First-principles data

Calculations on ordered CdSb0.75As0.25 in P2_1, no. 4 (temperature: 300) with r2SCAN+rVV10 yield a largest eigenvalue of κ_lat (r2SCAN, phonon BTE, T = 300 K) of 1.08 W/(m K), a r2SCAN-BTE orientationally averaged lattice thermal conductivity at 300 K in the isotopically pure limit of 0.89 W/(m K), a fractional four-phonon contribution to the inverse lifetime of heat-carrying phonons at 300 K from Boltzmann transport theory at the r2SCAN level of 16.0 %, a phonon mean free path at 50% cumulative lattice thermal conductivity at 300 K (BTE, r2SCAN) of 52.2 nm, a κph,a (300 K, r2SCAN BTE) of 1.08 W/(m K) and a lattice contribution to the thermal conductivity along b at 300 K (Boltzmann transport, r2SCAN meta-GGA) of 0.76 W/(m K).
Calculations on Li4ZrGa6Al9 in R-3m, no. 166 with r2SCAN, from the optical spectrum yield a plasma frequency ωp of the free electrons of 5.44 eV.
Calculations on ThRu3Si2 in P63/mcm with r2SCAN yield a magnetic moment per atom of 0.00 μ_B/atom.
Calculations on the (0001) face of Ge2TeI2 in R-3m, no. 166 with r2SCAN yield an ionization potential of 5.58 eV.
With r2SCAN, we obtain for the (010) surface of Li3MgGeP3 in Cm a γ_surf of 0.59 J m⁻².
Calculations on Sr4SnTe5 in P-3m1, no. 164 with r2SCAN+rVV10 yield a magnetic moment per atom of 0.00 μ_B/atom.
With AMSET without the carriers' screening of phonons (r2SCAN's bands fitted to HSE06's, with spin-orbit coupling), we obtain for ThSnNSeI in Pmmn, no. 59 (temperature: 600, bands: hse06, carriers: holes, doping: 19) a p-type Seebeck coefficient S (10¹⁹ cm⁻³, 600 K, AMSET) of 305 μV K⁻¹, a maximum p-type power factor at 600 K from AMSET of 9.4 μW/(cm K²), a (S²σ)_max for hole doping along the highest-PF axis (AMSET, T = 600 K) of 14.6 μW/(cm K²), an AMSET peak σS² along the most favorable axis divided by σS² along the least favorable axis at equal p-type doping and 600 K of 1000 and a figure of merit zT at 600 K and optimal hole doping, using an assumed value of κl of 0.45.
With r2SCAN with the coupling to phonons, we obtain for ScNb5C6 in C2/m, no. 12 (spin-orbit: if heavy) an electronic heat capacity coefficient calculated with r2SCAN, after any correction for spin-orbit interaction of 13.85 mJ/(mol K²).